Task: estimate the MACE-MPA-0 (machine-learned potential) result for LaY3P4 (#139).
Answer: shear modulus (Hill average) 56.66 GPa, Young's modulus (Hill average) 138.7 GPa, elastic constant C11 188.0 GPa, elastic constant C12 30.60 GPa, elastic constant C13 31.19 GPa and elastic constant C33 191.2 GPa